DFT results

According to r2SCAN, the (110) surface of Zr5Hg3 (P4/mmm) has a specific surface energy of 1.5 J/m². According to r2SCAN, a (101)-oriented orthorhombic Cd2PbAs4 surface (Pnma, orthorhombic) has a specific surface energy of 0.4 J/m². At the r2SCAN level, monoclinic LaVO4 shows a shear modulus of 43 GPa and an E of 112 GPa. According to r2SCAN+U, monoclinic Li2FeTiO4 (Cm, monoclinic) has a maximum atomic magnetic moment μ_max of 3.39 μ_B, a μ_0M_s of 0.00 T and an energy change from FM to the most stable non-FM ordering of -58 meV per magnetic atom. According to r2SCAN+rVV10, Ba2InNbO6 (Fm-3m) has a bulk modulus B0 of 162 GPa. According to r2SCAN, the (010) surface of Ba2In2O5 (Ima2) has a specific surface energy of 1.0 J/m². At the r2SCAN level, rhombohedral ZrNiZn4 (R3m, rhombohedral) shows a formation energy per atom of -0.2 eV/atom. According to r2SCAN, tetragonal ZrMn3Pd12 (P4/mmm, tetragonal) has a density ρ of 10.49 g/cc, a signed distance to the hull of all other phases (positive above) of 5 meV per atom, a cohesive energy Ec of 4.52 eV/atom and a DOS at EF of 0.62 per eV per atom.